Computed values

Task: estimate the r²SCAN+rVV10 result for an unsupported 8-cation-layer ZrO₂ (112) slab cleaved from the tetragonal P42/nmc phase (planes indexed using lattice constants 3.6, 3.6, 5.2 Å, after adsorption of 1 HCl on each face of the 37 Å² cell) (remark: not checked against measurements; it may have no barrier to the lower form; only metastable).
Answer: tensile (+) or compressive (−) surface stress along the cell's 5.08 Å axis -1.41 N/m, surface stress in the in-plane direction orthogonal to the 5.08 Å edge of the surface cell (positive values tensile) 1.84 N/m and abs. shear surface stress (along the 5.08 Å cell axis) 0.02 N/m